{"formula": "C2H18CoN2O12S2", "sg": "P-1", "xc": "r²SCAN+U+rVV10 shifted to the HSE06 gap", "long-wavelength refractive index": 1.56, "electronic dielectric constant": 2.44, "n(589 nm)": 1.57, "optical birefringence (λ → ∞)": 0.022, "Δn at 589 nm": 0.022, "Abbe coefficient": 79}
{"formula": "Rb3HgNp2O9 (rubidium mercury neptunium oxide)", "sg": "P-3m1, no. 164", "xc": "r²SCAN shifted to the HSE06 gap", "long-wavelength refractive index": 2.17, "electronic dielectric constant": 4.73, "n(589 nm)": 2.27, "optical birefringence (λ → ∞)": 0.013, "Δn at 589 nm": 0.018, "threshold energy for direct absorption of 1 per micrometer [eV]": 3.48}
{"formula": "phenacite (beryllium silicate)", "xc": "r²SCAN shifted to the HSE06 gap", "long-wavelength refractive index": 1.62, "electronic dielectric constant": 2.63, "n(589 nm)": 1.63, "optical birefringence (λ → ∞)": 0.009, "Δn at 589 nm": 0.009, "Abbe coefficient": 98, "measured": "refractive index 1.654 (phenacite, at 589 nm, single listed index), size of the birefringence 0.016 (phenakite, single crystal, at 589 nm)"}
{"formula": "Cs3HSe", "sg": "Pmmn, no. 59", "xc": "r²SCAN+rVV10 shifted to the HSE06 gap", "long-wavelength refractive index": 1.95, "electronic dielectric constant": 3.81, "n(589 nm)": 2.06, "optical birefringence (λ → ∞)": 0.046, "Δn at 589 nm": 0.071, "Abbe coefficient": 11}
{"formula": "Li4MnFe3(BO3)4", "sg": "P1, no. 1", "xc": "r²SCAN+U shifted to the HSE06 gap", "long-wavelength refractive index": 1.74, "electronic dielectric constant": 3.03, "n(589 nm)": 1.77, "optical birefringence (λ → ∞)": 0.041, "Δn at 589 nm": 0.042, "Abbe coefficient": 42}
{"formula": "PaGeSe3", "sg": "Pmc21", "xc": "r²SCAN+rVV10 shifted to the HSE06 gap", "long-wavelength refractive index": 3.50, "electronic dielectric constant": 12.2, "n(589 nm)": 3.23, "optical birefringence (λ → ∞)": 0.738, "Δn at 589 nm": 0.250, "threshold energy for direct absorption of 1 per micrometer [eV]": 0.59}
{"formula": "Rb2GeOSe2", "sg": "C2/m, no. 12", "xc": "r²SCAN+rVV10 shifted to the HSE06 gap", "long-wavelength refractive index": 1.91, "electronic dielectric constant": 3.63, "n(589 nm)": 1.97, "optical birefringence (λ → ∞)": 0.277, "Δn at 589 nm": 0.329, "Abbe coefficient": 18}
{"formula": "C9H11AlO2S", "sg": "P-1, no. 2", "xc": "r²SCAN+rVV10 shifted to the HSE06 gap", "long-wavelength refractive index": 1.71, "electronic dielectric constant": 2.94, "n(589 nm)": 1.75, "optical birefringence (λ → ∞)": 0.197, "Δn at 589 nm": 0.217, "Abbe coefficient": 29}
{"formula": "Fr4CuSi2O7", "sg": "P-1", "xc": "r²SCAN shifted to the HSE06 gap", "long-wavelength refractive index": 1.67, "electronic dielectric constant": 2.80, "n(589 nm)": 1.69, "optical birefringence (λ → ∞)": 0.063, "Δn at 589 nm": 0.074, "Abbe coefficient": 48}
{"formula": "AlSiP", "sg": "P3m1, no. 156", "xc": "r²SCAN shifted to the HSE06 gap", "long-wavelength refractive index": 2.94, "electronic dielectric constant": 8.65, "n(589 nm)": 3.22, "optical birefringence (λ → ∞)": 0.024, "Δn at 589 nm": 0.006, "threshold energy for direct absorption of 1 per micrometer [eV]": 2.69}
{"formula": "K3ScSb2S6", "sg": "C2/m, no. 12", "xc": "r²SCAN+rVV10 shifted to the HSE06 gap", "long-wavelength refractive index": 2.76, "electronic dielectric constant": 7.63, "n(589 nm)": 3.23, "optical birefringence (λ → ∞)": 0.409, "Δn at 589 nm": 0.758, "threshold energy for direct absorption of 1 per micrometer [eV]": 2.57}
{"formula": "GaCrTe3 (gallium chromium telluride)", "sg": "Pnma, no. 62", "xc": "r²SCAN+rVV10 shifted to the HSE06 gap", "long-wavelength refractive index": 3.31, "electronic dielectric constant": 11.0, "n(589 nm)": 3.72, "optical birefringence (λ → ∞)": 0.113, "Δn at 589 nm": 0.204, "threshold energy for direct absorption of 1 per micrometer [eV]": 1.06}
{"formula": "β-lithium sodium sulfate", "xc": "r²SCAN shifted to the HSE06 gap", "long-wavelength refractive index": 1.53, "electronic dielectric constant": 2.33, "n(589 nm)": 1.54, "optical birefringence (λ → ∞)": 0.004, "Δn at 589 nm": 0.004, "Abbe coefficient": 87, "measured": "refractive index 1.49 (trigonal 3m, in the basal plane)"}
{"formula": "Tl2SrMgF6", "sg": "C2/m", "xc": "r²SCAN shifted to the HSE06 gap", "long-wavelength refractive index": 1.71, "electronic dielectric constant": 2.93, "n(589 nm)": 1.74, "optical birefringence (λ → ∞)": 0.006, "Δn at 589 nm": 0.007, "Abbe coefficient": 35}
{"formula": "CaZnOSe", "sg": "Pnma", "xc": "r²SCAN shifted to the HSE06 gap", "long-wavelength refractive index": 2.15, "electronic dielectric constant": 4.64, "n(589 nm)": 2.24, "optical birefringence (λ → ∞)": 0.119, "Δn at 589 nm": 0.145, "Abbe coefficient": 18}
{"formula": "sodium octahydrotriborate (NaB3H8)", "sg": "Pmmn, no. 59", "xc": "r²SCAN+rVV10 shifted to the HSE06 gap", "long-wavelength refractive index": 1.63, "electronic dielectric constant": 2.65, "n(589 nm)": 1.65, "optical birefringence (λ → ∞)": 0.072, "Δn at 589 nm": 0.077, "Abbe coefficient": 48}